AlWO4 (C2/m), partner: Ni(111), face: (0 1 0) | a learned potential, on a structure that it relaxed and DFT didn't | work of adhesion to Ni(111) by a learned potential, on a structure that it relaxed and DFT didn't: 1.14 J/m²